## copper gallium diselenide (No. 10)
rev-vdW-DF2 results
calculated difference between the minimum direct gap and the fundamental band gap of the freestanding monolayer: 0.00 eV
single-layer E_vac − E_VBM (E_vac − EF for a metal): 5.08 eV
vacuum potential step across an isolated monolayer: 0.00 eV
calculated band gap increase from bulk to freestanding monolayer: 0.40 eV
2D magnetization M2D of a freestanding layer: 0 μB per nm²

## Li₂Ca(CO₃)₂·2H₂O (No. 14)
r2SCAN+rVV10 results
calculated difference between the minimum direct gap and the fundamental band gap of the freestanding monolayer: 0.08 eV
single-layer E_vac − E_VBM (E_vac − EF for a metal): 4.03 eV
vacuum potential step across an isolated monolayer: 0.00 eV
calculated band gap increase from bulk to freestanding monolayer: -2.14 eV
2D magnetization M2D of a freestanding layer: 0 μB per nm²

## BaMgPbAs₂ (No. 166)
rev-vdW-DF2 results
calculated difference between the minimum direct gap and the fundamental band gap of the freestanding monolayer: 0.00 eV
single-layer E_vac − E_VBM (E_vac − EF for a metal): 3.95 eV
vacuum potential step across an isolated monolayer: 0.00 eV
calculated band gap increase from bulk to freestanding monolayer: 0.48 eV
2D magnetization M2D of a freestanding layer: 0 μB per nm²

## Tl2Ge5S6 (P21/c)
vdW-DF3-opt2 results
calculated difference between the minimum direct gap and the fundamental band gap of the freestanding monolayer: 0.12 eV
single-layer E_vac − E_VBM (E_vac − EF for a metal): 4.12 eV
vacuum potential step across an isolated monolayer: 0.00 eV
calculated band gap increase from bulk to freestanding monolayer: 0.39 eV
2D magnetization M2D of a freestanding layer: 0 μB per nm²